Relaxed structures from a DFT study of O on As's site near the interface of Al2O3 on As-terminated In0.5Ga0.5As(001)

They can include metastable forms and reference structures, such as a clean host or a free molecule. Learned potentials proposed many of the starting structures, and made any amorphous part.

A periodic cell (Al58As55Ga24H4In24O82, charge +1), relaxed in r2SCAN:
247
Lattice="11.849 0 0 0 11.7451 0 -0.5169 -0.4714 31.2563" pbc="T T T"
As 0.951 0.739 0.248
As 4.134 4.674 0.224
As 7.948 2.046 0.261
As 8.13 7.724 0.281
As 10.654 4.815 0.433
H 5.234 5.704 0.432
As 0.686 6.463 0.524
As 3.508 9.345 0.656
As 9.608 9.687 0.671
In 11.82 2.749 1.6
In 5.829 8.708 1.591
Ga 2.667 11.453 1.615
In 5.728 2.918 1.701
Ga 8.521 -0.016 1.78
Ga 2.632 5.659 1.944
Ga 9.017 5.928 1.886
In 11.723 8.596 1.878
As 4.11 1.282 3.043
As 10.089 1.375 3.131
As 7.398 4.399 3.127
As 4.198 7.162 3.192
As 1.41 10.12 3.314
As 7.28 10.154 3.287
As 1.42 4.081 3.385
As 10.166 7.286 3.523
Ga 8.699 2.824 4.589
Ga 2.853 2.646 4.748
In 5.731 5.695 4.702
Ga 2.833 8.62 4.666
In 11.599 11.615 4.67
In 5.644 11.65 4.682
In 11.725 5.668 4.821
Ga 8.73 8.74 4.828
As 7.336 1.343 6.095
As 1.436 1.154 6.239
As 4.18 4.175 6.177
As 10.043 4.215 6.173
As 1.493 7.212 6.205
As 7.328 7.207 6.159
As 4.113 10.105 6.181
As 10.145 10.181 6.296
Ga 8.671 -0.112 7.604
In 11.722 2.769 7.58
Ga 2.822 5.688 7.592
Ga 8.726 5.771 7.598
In 5.762 8.675 7.622
In 5.743 2.717 7.655
In 0.055 8.782 7.753
Ga 2.663 11.302 7.796
O 1.673 9.961 8.902
As 10.029 1.381 9.024
As 4.11 7.217 9.024
As 4.076 1.217 9.097
As 1.408 4.285 9.058
As 7.304 4.32 9.076
As 10.123 7.274 9.081
As 7.32 10.193 9.086
Ga 2.659 8.826 10.224
Ga 2.779 2.811 10.479
Ga 8.69 2.87 10.515
In 11.625 5.716 10.549
Ga 8.676 8.706 10.516
In 5.758 -0.104 10.615
In 5.667 5.772 10.563
In 11.455 0.043 10.706
As 1.375 7.302 11.842
As 4.091 10.069 11.859
As 1.407 1.392 11.965
As 7.361 1.442 12.008
As 4.107 4.247 12.018
As 10.063 4.227 12.03
As 7.295 7.238 11.977
As 10.039 10.119 12.055
Ga 2.788 -0.172 13.278
Ga 8.641 5.723 13.388
Ga 2.663 5.757 13.366
Ga 8.733 0.017 13.483
In -0.165 8.634 13.488
In 5.682 8.657 13.505
In -0.194 2.807 13.591
In 5.779 2.87 13.552
As 4.123 1.254 14.749
As 9.96 7.149 14.839
As 1.405 10.268 14.789
As 7.359 10.281 14.827
As 3.978 7.142 14.877
As 7.309 4.442 15.04
As 10.106 1.356 15.135
As 1.386 4.306 15.053
Ga 2.834 8.882 16.238
Ga 8.746 8.793 16.26
In 5.602 -0.181 16.356
Ga 2.769 2.56 16.356
Ga 8.68 2.951 16.472
In 5.492 5.754 16.534
In 11.51 5.79 16.457
In -0.108 -0.22 16.6
As 0.734 7.989 17.46
As 6.569 7.986 17.486
H 8.405 0.336 17.724
As 2.104 0.612 17.734
As 4.542 3.561 17.69
As 7.299 1.376 17.762
As 4.647 9.607 17.827
As 10.606 9.473 17.876
As 9.988 4.516 18.232
H 1.05 7.708 18.916
Al 3.015 3.962 19.417
O 9.62 -0.23 19.727
O 1.412 4.677 19.742
O 6.878 5.911 19.805
O -0.001 1.976 19.947
Al -0.159 3.762 19.856
Al 6.919 7.858 19.891
Al 1.576 1.07 20.046
Al 8.633 5.722 19.966
Al 7.458 1.759 20.202
O 6.945 9.634 20.164
O 4.539 0.349 20.31
O 8.776 7.498 20.388
Al 10.407 1.067 20.49
O 9.132 2.349 20.512
O 3.827 5.169 20.543
Al 8.349 10.678 20.501
O 2.763 2.488 20.561
O 6.075 2.795 20.708
Al 5.653 10.837 20.652
Al 4.482 1.953 20.785
Al 5.477 5.76 20.863
O 7.15 0.176 20.961
Al 2.138 5.848 21.032
O 5.458 7.53 21.071
O 1.154 -0.108 21.254
O 2.643 7.526 21.403
O 11.149 3.88 21.583
O 8.74 4.971 21.595
O 0.392 6.403 21.592
Al 9.855 8.251 21.652
O -0.294 8.906 21.83
O 9.138 9.878 21.867
Al 9.338 3.336 22.011
Al 4.151 8.326 22.011
O 4.754 10.042 22.026
O 10.509 0.757 22.27
O 6.238 5.142 22.393
Al 1.091 7.866 22.382
Al 0.669 10.418 22.352
O 4.388 2.668 22.502
Al 6.169 3.342 22.46
O 1.99 4.78 22.502
O 7.791 2.566 22.636
Al 0.184 5.007 22.625
Al 2.721 3.242 22.828
Al 7.925 5.91 22.919
O 9.299 7.168 22.982
O 1.948 9.41 23.025
Al 9.746 10.858 23.208
Al 11.415 1.855 23.341
O 1.247 2.433 23.331
Al 4.803 10.981 23.59
O 5.897 0.757 23.733
O 10.103 3.013 23.671
O 4.113 7.722 23.716
O 11.424 10.74 23.804
O 8.485 0.03 24.007
Al 7.482 1.486 24.006
O 3.544 0.517 24.131
O 1.241 7.311 24.086
O 7.101 7.077 24.217
O 6.11 3.16 24.308
O -0.396 5.177 24.319
Al 4.648 1.939 24.449
O 8.313 4.862 24.385
O 6.149 10.023 24.381
O 9.074 9.445 24.521
O 3.234 3.307 24.644
Al 8.825 7.723 24.62
Al 2.591 8.575 24.562
Al 5.408 7.19 24.783
Al 9.962 4.304 24.902
O 3.779 9.968 24.855
O -0.045 1.397 25.023
Al 7.736 10.454 24.966
Al 6.687 4.622 25.118
Al 1.513 2.378 25.239
O 5.13 5.486 25.277
Al 0.824 6.098 25.32
Al -0.13 -0.299 25.396
Al 3.028 -0.303 25.681
O 7.905 1.663 25.805
Al 3.62 4.623 25.83
O 2.479 5.894 25.944
O 1.36 10.735 25.939
O 9.583 6.968 25.96
Al 5.337 9.847 26
O 2.464 1.295 26.297
O 4.954 1.961 26.27
O 0.975 3.671 26.265
O 5.344 8.088 26.32
O 2.247 8.432 26.325
O 9.865 3.454 26.447
O 10.32 0.018 26.485
Al 9.542 1.657 26.593
O 7.132 10.249 26.604
Al 6.569 2.316 26.779
O 6.825 4.081 26.765
O 0.308 6.703 26.912
O 4.425 11.104 26.889
Al 10.597 7.539 27.254
O 11.159 9.237 27.277
Al 1.151 9.546 27.35
Al 3.511 2.028 27.547
O 3.529 3.848 27.463
Al 2.157 6.975 27.48
Al 1.105 3.642 27.999
Al 10.639 10.812 27.998
Al 5.221 7.607 28.053
Al 9.7 3.695 28.298
O 3.847 6.513 28.253
Al 7.707 10.005 28.269
O 9.389 1.918 28.366
O 6.911 2.016 28.447
Al 6.765 4.832 28.362
O 6.603 6.569 28.438
O 8.421 8.449 28.387
O 0.479 11.12 28.388
O 1.866 2.122 28.634
O 11.355 4.088 28.705
O 1.692 5.279 28.717
O 1.789 8.435 28.671
O 9.066 11.1 28.738
Al 4.764 11.207 28.655
O 8.475 4.897 28.773
O 10.357 6.743 28.849
O 4.719 9.145 28.791
O 4.466 1.327 28.91
Al 3.626 4.88 28.988
O 6.561 11.161 29.018
Al 8.452 6.842 29.105
Al 8.013 0.792 29.214
O 5.432 4.088 29.238
O 2.989 11.025 29.201
Al 1.567 0.448 29.361
Al -0.074 5.716 29.366
Al 3.077 9.262 29.595
Al 5.676 2.342 29.716
H 9.485 9.445 30.494

A periodic cell (Al58As55Ga24H4In24O82, charge +1), relaxed in r2SCAN:
247
Lattice="11.849 0 0 0 11.7451 0 -0.5169 -0.4714 31.2563" pbc="T T T"
As 4.125 4.691 0.233
As 0.945 0.755 0.252
As 7.934 2.053 0.265
As 8.11 7.728 0.286
As 10.639 4.822 0.436
H 5.227 5.718 0.442
As 0.668 6.474 0.526
As 3.489 9.353 0.657
As 9.578 9.694 0.686
In 11.805 2.76 1.608
In 5.805 8.715 1.598
Ga 2.655 11.463 1.621
In 5.712 2.928 1.706
Ga 8.494 -0.007 1.793
Ga 2.615 5.678 1.948
Ga 9 5.933 1.889
In 11.701 8.605 1.885
As 4.095 1.292 3.055
As 10.072 1.381 3.135
As 7.38 4.407 3.132
As 4.176 7.178 3.209
As 1.393 10.128 3.316
As 7.242 10.164 3.302
As 1.403 4.104 3.393
As 10.144 7.291 3.529
Ga 8.681 2.829 4.592
In 5.712 5.705 4.709
Ga 2.807 8.637 4.684
In 11.584 11.62 4.672
In 5.609 11.658 4.715
Ga 2.84 2.671 4.751
In 11.707 5.685 4.838
Ga 8.694 8.739 4.826
As 7.323 1.349 6.104
As 1.406 1.192 6.231
As 4.163 4.194 6.192
As 10.019 4.224 6.176
As 1.471 7.236 6.235
As 7.295 7.216 6.175
As 4.058 10.122 6.228
As 10.109 10.188 6.278
Ga 8.678 -0.09 7.613
In 11.679 2.776 7.594
Ga 2.8 5.699 7.617
Ga 8.694 5.765 7.603
In 5.737 8.695 7.645
In 5.738 2.733 7.657
In -0.026 8.78 7.753
Ga 2.614 11.383 7.819
As 4.074 7.247 9.047
As 4.082 1.231 9.109
As 10.111 1.288 9.057
As 1.404 4.269 9.064
As 7.321 4.292 9.095
As 10.097 7.25 9.091
O 1.488 10.124 9.056
As 7.333 10.188 9.086
Ga 2.627 8.82 10.324
In -0.067 11.494 10.423
Ga 2.78 2.802 10.504
Ga 8.742 2.809 10.51
In 11.625 5.702 10.546
Ga 8.694 8.709 10.535
In 5.765 -0.117 10.607
In 5.668 5.774 10.559
As 1.4 1.331 11.913
As 1.356 7.273 11.881
As 4.108 10.07 11.884
As 7.376 1.423 12.001
As 4.118 4.244 12.019
As 10.072 4.205 12.026
As 7.304 7.23 11.974
As 10.132 10.141 11.967
Ga 2.798 -0.158 13.279
Ga 8.796 -0.004 13.425
Ga 2.674 5.731 13.386
Ga 8.648 5.706 13.38
In -0.181 2.75 13.546
In 5.797 2.86 13.542
In -0.188 8.639 13.492
In 5.703 8.64 13.518
As 4.141 1.252 14.749
As 9.961 7.131 14.836
As 1.417 10.259 14.779
As 7.409 10.272 14.793
As 3.988 7.131 14.881
As 1.383 4.262 15.033
As 7.319 4.429 15.037
As 10.122 1.336 15.122
Ga 2.845 8.879 16.231
In 5.644 -0.193 16.323
Ga 8.759 8.78 16.256
Ga 2.782 2.547 16.358
In 11.523 5.768 16.44
Ga 8.697 2.936 16.459
In 5.507 5.745 16.536
In -0.092 -0.235 16.593
As 0.748 7.97 17.446
As 6.583 7.983 17.48
H 8.422 0.331 17.728
As 2.115 0.6 17.736
As 4.548 3.555 17.695
As 7.314 1.369 17.756
As 4.666 9.615 17.807
As 10.622 9.457 17.871
As 9.994 4.513 18.227
H 1.064 7.683 18.901
Al 3.018 3.963 19.418
O 9.627 -0.234 19.725
O 1.415 4.678 19.741
O 6.882 5.912 19.803
O 0.004 1.975 19.944
Al -0.156 3.761 19.854
Al 6.923 7.858 19.888
Al 1.58 1.069 20.046
Al 8.637 5.722 19.962
Al 7.462 1.758 20.196
O 6.949 9.634 20.163
O 4.543 0.35 20.311
O 8.78 7.498 20.386
Al 10.411 1.065 20.488
O 9.135 2.347 20.511
O 3.829 5.172 20.542
Al 8.353 10.678 20.499
O 2.765 2.489 20.563
O 6.08 2.796 20.706
Al 5.658 10.838 20.651
Al 4.486 1.955 20.782
Al 5.48 5.762 20.861
O 7.154 0.177 20.957
Al 2.139 5.85 21.031
O 5.46 7.532 21.068
O 1.156 -0.107 21.256
O 2.646 7.528 21.404
O 11.152 3.879 21.581
O 8.743 4.972 21.593
O 0.393 6.405 21.591
Al 9.857 8.252 21.652
O -0.293 8.907 21.832
O 9.14 9.879 21.868
Al 9.34 3.336 22.008
Al 4.154 8.327 22.01
O 4.757 10.043 22.025
O 10.511 0.758 22.269
O 6.241 5.143 22.392
Al 1.093 7.867 22.382
Al 0.669 10.419 22.353
O 4.392 2.67 22.5
Al 6.172 3.343 22.458
O 1.992 4.781 22.5
O 7.794 2.568 22.637
Al 0.186 5.007 22.624
Al 2.723 3.242 22.823
Al 7.927 5.91 22.917
O 9.299 7.17 22.982
O 1.948 9.412 23.026
Al 9.746 10.858 23.209
Al 11.417 1.856 23.339
O 1.249 2.434 23.33
Al 4.804 10.984 23.589
O 5.899 0.759 23.734
O 10.105 3.014 23.67
O 4.115 7.725 23.716
O 11.425 10.742 23.806
O 8.487 0.033 24.009
Al 7.484 1.489 24.007
O 3.546 0.52 24.131
O 1.243 7.311 24.086
O 7.101 7.077 24.218
O 6.112 3.163 24.308
O -0.395 5.179 24.318
Al 4.649 1.942 24.448
O 8.315 4.864 24.385
O 6.149 10.025 24.382
O 9.073 9.447 24.521
O 3.235 3.311 24.642
Al 8.824 7.725 24.619
Al 2.592 8.576 24.562
Al 5.409 7.194 24.784
Al 9.963 4.305 24.9
O 3.778 9.971 24.856
O -0.044 1.401 25.023
Al 7.735 10.457 24.968
Al 6.688 4.626 25.118
Al 1.514 2.383 25.238
O 5.13 5.489 25.277
Al 0.825 6.098 25.32
Al -0.13 -0.294 25.397
Al 3.028 -0.299 25.681
O 7.904 1.666 25.807
Al 3.62 4.626 25.829
O 2.481 5.898 25.945
O 1.359 10.74 25.942
O 9.58 6.973 25.962
Al 5.335 9.851 26
O 2.464 1.3 26.296
O 4.954 1.964 26.27
O 0.976 3.676 26.264
O 5.343 8.092 26.322
O 2.246 8.436 26.324
O 9.865 3.458 26.448
O 10.321 0.023 26.487
Al 9.541 1.66 26.595
O 7.131 10.254 26.605
Al 6.568 2.32 26.779
O 6.824 4.086 26.766
O 0.308 6.705 26.911
O 4.423 11.107 26.891
Al 10.598 7.541 27.252
O 11.157 9.241 27.278
Al 1.149 9.55 27.35
Al 3.51 2.033 27.547
O 3.529 3.853 27.464
Al 2.156 6.98 27.479
Al 1.102 3.647 27.999
Al 10.636 10.816 28
Al 5.219 7.612 28.055
Al 9.697 3.701 28.298
O 3.844 6.519 28.256
Al 7.703 10.012 28.271
O 9.387 1.923 28.368
O 6.91 2.023 28.448
Al 6.761 4.835 28.365
O 6.599 6.572 28.44
O 8.412 8.456 28.396
O 0.476 11.123 28.393
O 1.863 2.126 28.634
O 11.352 4.094 28.707
O 1.689 5.282 28.72
O 1.787 8.439 28.671
O 9.063 11.106 28.74
Al 4.76 11.211 28.656
O 8.471 4.902 28.776
O 10.353 6.748 28.848
O 4.716 9.149 28.796
O 4.462 1.332 28.91
Al 3.622 4.885 28.99
O 6.558 11.169 29.02
Al 8.447 6.847 29.107
Al 8.011 0.799 29.216
O 5.428 4.093 29.243
O 2.986 11.031 29.204
Al 1.564 0.454 29.363
Al -0.077 5.721 29.366
Al 3.073 9.267 29.597
Al 5.673 2.346 29.717
H 9.448 9.467 30.51

A periodic cell (Al58As55Ga24H4In24O82, charge +1), relaxed in r2SCAN:
247
Lattice="11.849 0 0 0 11.7451 0 -0.5169 -0.4714 31.2563" pbc="T T T"
As 0.943 0.746 0.246
As 4.122 4.689 0.231
As 7.931 2.051 0.263
As 8.102 7.722 0.281
As 10.633 4.812 0.43
H 5.226 5.713 0.445
As 0.66 6.466 0.522
As 3.47 9.346 0.649
As 9.571 9.688 0.683
In 11.796 2.746 1.599
In 5.787 8.704 1.579
Ga 2.653 11.462 1.618
In 5.702 2.92 1.705
Ga 8.489 -0.011 1.788
Ga 2.608 5.673 1.945
Ga 8.989 5.922 1.881
In 11.692 8.596 1.88
As 4.087 1.288 3.062
As 10.069 1.373 3.136
As 7.37 4.399 3.131
As 4.163 7.178 3.209
As 1.385 10.125 3.308
As 7.207 10.165 3.278
As 1.403 4.081 3.379
As 10.131 7.282 3.522
Ga 8.673 2.819 4.589
In 5.696 5.696 4.704
Ga 2.804 8.653 4.683
In 11.601 11.627 4.676
In 5.596 11.652 4.727
Ga 2.829 2.659 4.767
In 11.693 5.649 4.808
Ga 8.641 8.728 4.779
As 7.317 1.348 6.107
As 4.152 4.195 6.199
As 10.009 4.211 6.176
As 1.476 7.199 6.201
As 7.281 7.204 6.168
As 4.047 10.126 6.248
As 10.034 10.205 6.212
As 1.416 1.178 6.26
In 11.569 8.564 7.542
Ga 8.665 -0.084 7.633
In 11.674 2.768 7.598
Ga 2.798 5.697 7.643
Ga 8.652 5.724 7.599
In 5.732 8.687 7.642
In 5.735 2.737 7.66
Ga 2.639 11.389 7.889
As 4.108 1.254 9.13
As 10.136 1.262 9.072
As 1.403 4.26 9.072
As 7.309 4.274 9.111
As 10.026 7.182 9.124
As 4.062 7.267 9.059
As 7.324 10.186 9.09
O 1.619 10.245 9.191
Ga 2.645 8.902 10.326
In 0.018 11.464 10.403
Ga 2.792 2.81 10.524
Ga 8.766 2.801 10.513
In 5.781 -0.105 10.628
In 11.655 5.709 10.565
In 5.666 5.792 10.561
Ga 8.687 8.728 10.552
As 1.409 1.341 11.928
As 1.378 7.307 11.873
As 4.14 10.082 11.918
As 7.396 1.431 12.013
As 10.085 4.212 12.029
As 4.126 4.261 12.03
As 7.309 7.236 11.985
As 10.163 10.155 11.953
Ga 2.813 -0.143 13.292
Ga 8.822 -0.002 13.425
Ga 8.659 5.711 13.385
Ga 2.679 5.755 13.387
In 5.807 2.871 13.546
In -0.179 8.646 13.494
In 5.722 8.647 13.541
In -0.167 2.76 13.554
As 4.154 1.266 14.76
As 9.973 7.139 14.841
As 1.428 10.266 14.784
As 7.432 10.28 14.8
As 3.998 7.139 14.893
As 1.394 4.277 15.037
As 7.329 4.438 15.043
As 10.136 1.343 15.127
Ga 2.854 8.887 16.241
In 5.661 -0.184 16.324
Ga 8.775 8.788 16.265
Ga 2.791 2.563 16.363
In 11.534 5.777 16.446
Ga 8.708 2.943 16.461
In 5.516 5.75 16.546
In -0.078 -0.227 16.598
As 0.758 7.977 17.455
As 6.595 7.991 17.483
H 8.435 0.34 17.729
As 2.127 0.615 17.742
As 4.558 3.559 17.707
As 7.326 1.377 17.756
As 4.681 9.626 17.813
As 10.635 9.466 17.879
As 10 4.519 18.227
H 1.075 7.689 18.91
Al 3.02 3.966 19.422
O 9.628 -0.235 19.729
O 1.417 4.679 19.743
O 6.885 5.913 19.805
O 0.005 1.976 19.948
Al -0.154 3.762 19.855
Al 6.926 7.86 19.891
Al 8.64 5.724 19.963
Al 1.583 1.072 20.051
Al 7.465 1.762 20.194
O 6.95 9.633 20.168
O 4.537 0.354 20.313
O 8.783 7.499 20.388
Al 10.413 1.065 20.489
O 9.137 2.348 20.511
O 3.831 5.174 20.548
Al 8.351 10.68 20.503
O 2.764 2.498 20.585
Al 5.653 10.838 20.641
O 6.084 2.8 20.707
Al 4.49 1.96 20.783
Al 5.483 5.763 20.862
O 7.15 0.18 20.951
Al 2.14 5.853 21.034
O 5.462 7.532 21.069
O 1.156 -0.106 21.257
O 2.646 7.53 21.404
O 11.153 3.881 21.582
O 8.745 4.973 21.594
O 0.394 6.406 21.592
Al 9.858 8.254 21.653
O -0.293 8.909 21.832
O 9.139 9.88 21.87
Al 9.342 3.337 22.008
Al 4.155 8.328 22.009
O 4.755 10.045 22.02
O 10.511 0.757 22.27
O 6.243 5.145 22.393
Al 1.092 7.869 22.382
Al 0.669 10.421 22.354
O 4.399 2.67 22.503
Al 6.176 3.345 22.459
O 1.992 4.781 22.501
O 7.797 2.568 22.637
Al 0.187 5.008 22.624
Al 2.722 3.236 22.805
Al 7.929 5.911 22.917
O 9.3 7.171 22.982
O 1.948 9.414 23.027
Al 9.747 10.86 23.21
Al 11.418 1.856 23.338
O 1.249 2.432 23.324
Al 4.804 10.985 23.584
O 5.899 0.759 23.734
O 10.106 3.015 23.67
O 4.115 7.726 23.715
O 11.425 10.743 23.807
O 8.486 0.034 24.008
Al 7.484 1.489 24.007
O 3.545 0.521 24.127
O 1.243 7.312 24.086
O 7.102 7.078 24.218
O 6.116 3.163 24.309
O -0.395 5.18 24.317
Al 4.648 1.944 24.443
O 8.316 4.865 24.385
O 6.148 10.024 24.378
O 9.073 9.448 24.523
O 3.233 3.309 24.636
Al 8.824 7.726 24.619
Al 2.592 8.577 24.56
Al 5.408 7.194 24.782
Al 9.964 4.305 24.9
O 3.778 9.972 24.853
O -0.042 1.403 25.021
Al 7.734 10.457 24.965
Al 6.688 4.627 25.116
Al 1.518 2.386 25.231
O 5.129 5.489 25.274
Al 0.825 6.098 25.318
Al -0.129 -0.291 25.396
Al 3.028 -0.298 25.677
O 7.905 1.666 25.807
Al 3.618 4.625 25.823
O 2.48 5.899 25.944
O 1.36 10.74 25.94
O 9.579 6.973 25.962
Al 5.334 9.852 25.996
O 2.463 1.3 26.293
O 4.953 1.965 26.267
O 0.977 3.677 26.26
O 5.342 8.093 26.32
O 2.246 8.437 26.322
O 9.864 3.458 26.447
O 10.322 0.025 26.486
Al 9.541 1.661 26.594
O 7.13 10.254 26.602
Al 6.567 2.321 26.775
O 6.823 4.087 26.764
O 0.308 6.705 26.912
O 4.423 11.107 26.888
Al 10.597 7.542 27.251
O 11.156 9.241 27.276
Al 1.148 9.55 27.346
Al 3.51 2.033 27.542
O 3.528 3.854 27.46
Al 2.156 6.98 27.477
Al 1.102 3.647 27.995
Al 10.636 10.816 27.997
Al 5.218 7.613 28.052
Al 9.696 3.701 28.297
O 3.844 6.52 28.255
Al 7.702 10.012 28.268
O 9.385 1.924 28.368
O 6.908 2.023 28.445
Al 6.759 4.835 28.362
O 6.598 6.572 28.435
O 8.412 8.457 28.395
O 0.475 11.123 28.388
O 1.862 2.127 28.631
O 11.352 4.095 28.703
O 1.689 5.282 28.717
O 1.784 8.438 28.667
O 9.062 11.106 28.737
Al 4.76 11.212 28.653
O 8.47 4.903 28.773
O 10.352 6.748 28.846
O 4.714 9.15 28.794
O 4.461 1.332 28.907
Al 3.622 4.885 28.986
O 6.557 11.169 29.017
Al 8.445 6.847 29.102
Al 8.01 0.799 29.213
O 5.426 4.094 29.242
O 2.986 11.031 29.201
Al 1.563 0.454 29.358
Al -0.076 5.723 29.358
Al 3.07 9.267 29.592
Al 5.672 2.346 29.713
H 9.44 9.465 30.508

A periodic cell (Al58As55Ga24H4In24O82, charge -1), relaxed in r2SCAN:
247
Lattice="11.849 0 0 0 11.7451 0 -0.5169 -0.4714 31.2563" pbc="T T T"
As 0.927 0.804 0.244
As 7.922 2.094 0.242
As 4.129 4.743 0.218
As 8.111 7.778 0.277
As 10.668 4.884 0.422
H 5.249 5.757 0.393
As 0.68 6.568 0.511
As 3.474 9.383 0.652
As 9.578 9.745 0.682
In 11.811 2.816 1.635
In 5.793 8.769 1.624
Ga 2.62 11.487 1.63
In 5.714 2.967 1.717
Ga 8.487 0.042 1.809
Ga 2.631 5.784 1.923
Ga 9.017 5.985 1.882
In 11.684 8.662 1.929
As 4.087 1.324 3.02
As 10.082 1.404 3.141
As 7.392 4.457 3.116
As 4.19 7.238 3.23
As 7.239 10.217 3.299
As 1.403 4.243 3.352
As 1.378 10.181 3.356
As 10.114 7.348 3.547
Ga 2.843 2.785 4.643
Ga 8.685 2.865 4.588
In 5.579 -0.062 4.724
In 5.744 5.762 4.724
Ga 2.805 8.684 4.734
In 11.493 11.583 4.765
In 11.723 5.798 4.886
Ga 8.726 8.855 4.895
As 1.363 1.401 6.035
As 7.331 1.363 6.078
As 4.207 4.188 6.146
As 10.01 4.299 6.154
As 7.286 7.293 6.193
As 1.495 7.298 6.311
As 4.01 10.21 6.278
As 10.215 10.049 6.428
Ga 8.712 11.604 7.528
In 11.659 2.841 7.576
Ga 2.847 5.677 7.575
Ga 8.72 5.841 7.62
Ga 2.503 -0.03 7.656
In 5.775 2.751 7.656
In 5.675 8.719 7.697
In 0.643 8.762 8.43
O 1.107 10.905 8.621
As 10.034 1.352 8.997
As 10.186 7.316 9.037
As 4.098 1.286 9.088
As 1.417 4.282 9.07
As 7.368 4.289 9.083
As 4.168 7.089 9.095
As 7.347 10.185 9.083
In -0.065 -0.089 10.269
Ga 2.513 8.363 10.432
Ga 2.799 2.814 10.519
Ga 8.699 2.767 10.5
In 11.559 5.662 10.547
Ga 8.749 8.69 10.506
In 5.751 5.69 10.591
In 5.676 11.526 10.579
As 4.026 9.905 11.841
As 1.42 1.315 11.919
As 10.23 10.158 11.886
As 7.346 1.317 11.974
As 10.047 4.128 12.044
As 7.349 7.212 11.981
As 4.159 4.198 12.072
As 1.351 6.966 12.105
Ga 2.796 11.493 13.24
Ga 8.822 -0.097 13.371
Ga 8.657 5.667 13.385
In -0.165 2.694 13.548
In 5.811 2.759 13.537
In -0.171 8.6 13.456
In 5.682 8.591 13.484
Ga 2.682 5.532 13.554
As 4.135 1.163 14.753
As 9.98 7.093 14.839
As 1.427 10.198 14.795
As 7.431 10.192 14.773
As 4.01 7.055 14.929
As 7.318 4.364 15.038
As 10.125 1.264 15.108
As 1.382 4.106 15.166
Ga 8.772 8.722 16.259
Ga 2.856 8.814 16.251
In 5.676 11.469 16.287
Ga 2.788 2.4 16.422
Ga 8.704 2.869 16.424
In 11.532 5.727 16.447
In 5.535 5.674 16.567
In -0.09 11.453 16.596
As 0.75 7.924 17.476
As 6.596 7.94 17.497
H 8.436 0.28 17.728
As 7.325 1.313 17.739
As 2.118 0.484 17.812
As 4.548 3.457 17.765
As 4.682 9.579 17.83
As 10.623 9.405 17.89
As 9.977 4.493 18.235
H 1.06 7.626 18.932
Al 2.998 3.958 19.427
O 9.625 -0.249 19.74
O 1.4 4.673 19.743
O 6.88 5.896 19.822
Al -0.175 3.755 19.851
Al 6.923 7.846 19.892
O -0.001 1.967 19.959
Al 8.637 5.707 19.963
Al 1.571 1.055 20.082
Al 7.471 1.741 20.163
O 6.945 9.619 20.178
O 4.535 0.37 20.312
O 8.775 7.484 20.398
Al 10.408 1.052 20.496
O 9.134 2.332 20.519
O 3.819 5.175 20.54
Al 8.342 10.668 20.505
O 2.734 2.506 20.65
Al 5.636 10.834 20.615
Al 4.507 1.996 20.716
O 6.122 2.804 20.695
O 7.141 0.171 20.943
Al 5.475 5.754 20.868
Al 2.128 5.853 21.028
O 5.455 7.522 21.078
O 1.137 -0.102 21.302
O 2.637 7.53 21.403
O 11.146 3.872 21.583
O 8.743 4.962 21.599
O 0.386 6.401 21.593
Al 9.848 8.248 21.653
O -0.304 8.902 21.844
O 9.13 9.874 21.878
Al 9.337 3.326 22.012
Al 4.148 8.328 22.004
O 4.74 10.046 22.008
O 10.499 0.745 22.279
O 6.24 5.137 22.398
Al 1.085 7.862 22.385
Al 0.65 10.411 22.379
O 4.421 2.673 22.473
Al 6.185 3.334 22.45
O 1.992 4.773 22.486
Al 0.189 4.994 22.62
O 7.802 2.562 22.653
Al 2.716 3.202 22.716
Al 7.926 5.905 22.913
O 9.29 7.169 22.985
O 1.935 9.408 23.034
Al 9.733 10.857 23.218
Al 11.417 1.851 23.332
O 1.24 2.438 23.297
Al 4.794 10.988 23.573
O 5.892 0.756 23.745
O 10.107 3.007 23.672
O 4.107 7.729 23.711
O 11.406 10.732 23.827
O 8.472 0.03 24.014
Al 7.473 1.489 24.018
O 3.534 0.526 24.11
O 1.24 7.303 24.082
O 7.091 7.07 24.219
O 6.113 3.161 24.305
O 11.445 5.179 24.307
Al 4.636 1.954 24.429
O 8.314 4.863 24.381
O 6.134 10.016 24.367
O 9.055 9.444 24.525
O 3.226 3.307 24.602
Al 8.811 7.722 24.62
Al 2.584 8.574 24.562
Al 5.397 7.193 24.78
O 3.767 9.979 24.846
Al 9.961 4.301 24.898
O -0.022 1.402 25.006
Al 7.715 10.453 24.961
Al 6.681 4.631 25.105
Al 1.53 2.401 25.2
O 5.118 5.487 25.261
Al 0.822 6.085 25.314
Al -0.132 -0.281 25.405
Al 3.021 -0.286 25.669
O 7.893 1.672 25.811
Al 3.604 4.62 25.802
O 2.482 5.908 25.933
O 1.358 10.749 25.941
O 9.571 6.972 25.957
Al 5.318 9.856 25.99
O 0.978 3.699 26.228
O 2.46 1.315 26.276
O 4.938 1.983 26.256
O 5.329 8.096 26.313
O 2.239 8.443 26.321
O 9.859 3.462 26.447
O 10.319 0.047 26.487
Al 9.521 1.672 26.61
O 7.109 10.26 26.596
Al 6.551 2.335 26.77
O 6.82 4.1 26.754
O 0.299 6.718 26.888
O 4.416 11.122 26.875
Al 10.591 7.549 27.243
O 11.148 9.253 27.265
Al 1.143 9.561 27.348
O 3.506 3.865 27.447
Al 3.495 2.045 27.538
Al 2.141 6.982 27.479
Al 1.101 3.672 27.971
Al 10.624 10.825 27.998
Al 5.204 7.625 28.051
O 3.835 6.53 28.245
Al 9.69 3.715 28.308
Al 7.689 10.023 28.264
O 9.375 1.941 28.377
O 6.894 2.023 28.431
Al 6.756 4.856 28.351
O 6.59 6.591 28.429
O 8.41 8.471 28.372
O 0.463 11.134 28.385
O 1.847 2.142 28.608
Al 4.745 11.225 28.646
O 11.352 4.108 28.683
O 1.676 5.306 28.695
O 1.776 8.45 28.664
O 9.045 11.124 28.719
O 8.463 4.919 28.766
O 10.345 6.76 28.835
O 4.697 9.165 28.777
O 4.451 1.346 28.898
Al 3.617 4.898 28.982
O 6.54 11.173 29.012
Al 8.443 6.872 29.116
Al 7.992 0.812 29.223
O 5.419 4.103 29.21
O 2.969 11.046 29.179
Al 1.547 0.473 29.362
Al -0.097 5.729 29.384
Al 3.057 9.284 29.597
Al 5.666 2.362 29.713
H 9.473 9.512 30.511
